Computed values

With MACE-MPA-0 (machine-learned potential), we obtain for the (11-20) surface of In4AlP4Sb (Cm) (8.4 Å film) a surface energy of 0.44 J/m².

With r²SCAN, we obtain for a (111)-oriented surface of NbRh3 (Pm-3m, #221) (11.1 Å thin film) a surface energy of 2.54 J/m².

Calculations on the (010) surface of LaCuO3 (Pbcm) (12.6 Å film) with r2SCAN+D3(BJ) yield a surface energy of 1.23 J/m².

Calculations on a (100)-oriented surface of ordered AlP0.4As0.6 (C2, #5) (4.4 Å thin film) with GGA-PBEsol yield a surface energy of 1.49 J/m².

Calculations on a (110)-oriented surface of VMnRuCo (F-43m, #216) (8.2 Å thin film) with GGA-PBEsol (remark: doubtful) yield a surface energy of 2.65 J/m².

Calculations on a (010)-oriented surface of Gd2Si2O7 (gadolinium disilicate) (P21/c, #14) (16.5 Å thin film) with MACE-MPA-0+D3(BJ) (machine-learned potential) yield a surface energy of 1.31 J/m².

Calculations on a (110)-oriented surface of Zr4CrZn3 (P4/mmm, #123) (4.6 Å thin film) with HISS (remark: doubtful: it includes the strain energy of another functional's geometry) yield a surface energy of 1.51 J/m².

With HSE, we obtain for a (0001)-oriented surface of Sc4Ir2Rh (R-3m, #166) (21.9 Å thin film) (remark: doubtful: it includes the strain energy of another functional's geometry) a surface energy of 1.15 J/m².

Calculations on a (010)-oriented surface of In4GaAs4Sb (Cm, #8) (6.5 Å thin film) with r²SCAN yield a surface energy of 0.56 J/m².

Calculations on a (11-20)-oriented surface of CaPdCuZn (R3m, #160) (8.5 Å thin film) with r2SCAN+D3(BJ) yield a surface energy of 1.35 J/m².

With r2SCAN+D3(BJ), we obtain for a (110)-oriented surface of K4AgCl5 (I4, #79) (13.5 Å thin film) (remark: doubtful: it includes the strain energy of another functional's geometry) a surface energy of 0.32 J/m².

Calculations on a (110)-oriented surface of Au2Cu8Ge (C2/m, #12) (9.6 Å thin film) with MACE-MPA-0 (machine-learned potential) yield a surface energy of 1.08 J/m².

Calculations on a (111)-oriented surface of Cs2CeCl6 (dicesium cerium hexachloride) (Fm-3m, #225) (12.2 Å thin film) with GGA-PBEsol yield a surface energy of 0.05 J/m².

With MACE-MPA-0+D3(BJ) (machine-learned potential), we obtain for a (001)-oriented surface of BiBO3 (bismuth orthoborate) (P21/c, #14) (7.9 Å thin film) a surface energy of 0.71 J/m².

With HISS+SOC, we obtain for a (010)-oriented surface of CaLaAgTe3 (P21/m, #11) (8.7 Å thin film) (remark: doubtful: it includes the strain energy of another functional's geometry) a surface energy of 0.69 J/m².

Calculations on a (010)-oriented surface of CdHg4SSe4 (Imm2, #44) (6.5 Å thin film) with r²SCAN yield a surface energy of 0.26 J/m².

Calculations on a (110)-oriented surface of La2Si2O7 (lanthanum pyrosilicate) (C2/m, #12) (17.0 Å thin film) with r²SCAN yield a surface energy of 0.89 J/m².

With PET-OMAD-S (machine-learned potential), we obtain for a (10-10)-oriented surface of Mg6Ir2Rh (P-3m1, #164) (7.8 Å thin film) a surface energy of 1.52 J/m².

Calculations on the (10-10) surface of ScAuIn (P63/mmc) (16.5 Å film) with SOGGA (remark: doubtful: it includes the strain energy of another functional's geometry) yield a surface energy of 1.49 J/m².

Calculations on a (010)-oriented surface of CsRbHOCl (Cm, #8) (8.6 Å thin film) with MACE-MPA-0 (machine-learned potential) (remark: doubtful) yield a surface energy of 0.23 J/m².

Calculations on a (101)-oriented surface of Fe4CoGa (P4/mmm, #123) (10.8 Å thin film) with HSE12s (remark: doubtful: it includes the strain energy of another functional's geometry) yield a surface energy of 1.59 J/m².

With r²SCAN, we obtain for a (11-20)-oriented surface of Hf2GeN (P63/mmc, #194) (8.0 Å thin film) a surface energy of 1.71 J/m².

With EAM (force field), we obtain for a (0001)-oriented surface of Pd3Au3Ag (P63/m, #176) (11.7 Å thin film) a surface energy of 1.15 J/m².

Calculations on a (110)-oriented surface of Ru2PtNiAl4 (P4mm, #99) (10.6 Å thin film) with DFT-LDA (remark: doubtful: it includes the strain energy of another functional's geometry) yield a surface energy of 2.12 J/m².

With HSE, we obtain for a (010)-oriented surface of ordered AlAs0.5Sb0.5 (R-3m, #166) (9.5 Å thin film) (remark: doubtful: it includes the strain energy of another functional's geometry) a surface energy of 0.67 J/m².

Calculations on a (110)-oriented surface of ordered MgSe0.5Te0.5 (P4/mmm, #123) (11.4 Å thin film) with r²SCAN yield a surface energy of 0.23 J/m².

Calculations on a (010)-oriented surface of PtAuGa2 (Pmc21, #26) (12.7 Å thin film) with HSE (remark: doubtful: it includes the strain energy of another functional's geometry) yield a surface energy of 1.26 J/m².

With HSE, we obtain for a (010)-oriented surface of HgTl2SnI4 (C2/m, #12) (4.6 Å thin film) a surface energy of 0.07 J/m².

Calculations on a (100)-oriented surface of Sr2Mn3As2O2 (I4/mmm, #139) (7.8 Å thin film) with r²SCAN (remark: doubtful) yield a surface energy of 1.04 J/m².

With r2SCAN+SOC, we obtain for the (100) surface of ZrS (P4/nmm) (5.4 Å film) a surface energy of 1.36 J/m².

Calculations on the (010) surface of MnCo3Ga2 (Cmmm) (17.8 Å film) with GGA-PBEsol yield a surface energy of 1.68 J/m².

Calculations on a (100)-oriented surface of MoCo3 (Pmmn, #59) (8.0 Å thin film) with GGA-PBEsol yield a surface energy of 2.97 J/m².